Q: What does DFT (r2SCAN) give for W$_\text{Ti}$ (site 1 of 2) in rhombohedral Ti$_{4}$MoC$_{5}$ (space group R$\bar{3}$m) (1 in 16)?
A: The substitutional energy is 1.45 eV.

Task: estimate the TM result for In$_\text{Mo}$ (site 3 of 3) in trigonal Mo$_{7}$CrN$_{8}$ (space group P3m1) (1 in 14) (remark: doubtful: it includes the strain energy of another functional's geometry).
Answer: substitutional energy 3.76 eV

Q: What does hybrid DFT (HSE06) give for Cl substituting for Te (site 4 of 4) in Hg3Zn5S4Te4 (space group Pm) (1 in 8)?
A: The substitutional energy is 0.30 eV.

Task: estimate the PET-OMAD-S (machine-learned potential) result for Zr$_\text{W}$ in tetragonal WZnAl$_{2}$ (space group I$\bar{4}$m2) (1 in 9).
Answer: substitutional energy -0.74 eV